Simulation summary

crystal  case  theory  remark  result
wurtzite AlN containing 33.3 at.% gadolinium relative to total cations  (0001) film at -1% biaxial strain, one quasi-random Al32Gd16N48 cell, single domain  DFT-PBEsol  not checked against measurements  elastic constant C11 237 GPa; elastic constant C12 128 GPa; elastic constant C13 121 GPa; elastic constant C33 233 GPa; elastic constant C44 58 GPa
polar o-Hf0.5Zr0.5O2 co-doped on the cation sublattice with Y (6.25%) and Ta (6.25%)  stress-free, one quasi-random Hf14Zr14Y2Ta2O64 cell, single domain, axis 1 the long one and 3 along the polarization as counted from fluorite  DFT-PBEsol  not checked against measurements  elastic constant C11 367 GPa; elastic constant C22 381 GPa; elastic constant C33 368 GPa; elastic constant C23 127 GPa; elastic constant C13 114 GPa; elastic constant C12 146 GPa